Calculated properties

TiO<sub>2</sub> [Pnma, #62] by SevenNet-l3i5 (machine-learned potential) -> ΔE vs. anatase 9.89 meV/atom
AlBN2 [P-6m2] by LDA (VWN) -> computed band gap 2.26 eV
TaScSrBaO<sub>6</sub> [P4<sub>2</sub>/mmc, #131] by MACE-MPA-0 (machine-learned potential) -> maximum phonon frequency at Γ (simulation cell) 797.8 cm-1, E − E(F-43m ordering) -0.789 meV/atom
orthorhombic BaI<sub>2</sub> [Pnma, #62], uniaxial strain ∥ [100]: +2.25%, transverse dimensions constant by PBE -> lowest q = 0 optical phonon frequency ν<sub>opt</sub> (minus sign if imaginary) 13.37 cm-1, orientationally averaged electronic relative permittivity ε<sub>r</sub>,∞ 4.137